compound; space group; method; density of states within about 0.2 eV of the Fermi level [states/eV per atom]; shear modulus (Hill average) [GPa]; Young's modulus (Hill average) [GPa]; Poisson's ratio (Hill average); longitudinal speed of sound in a polycrystal [km/s]; transverse speed of sound in a polycrystal [km/s]
MoAl2; Cmmm, #65; DFT (PBEsol); 0.714; 79.79; 203.6; 0.276; 6.805; 3.787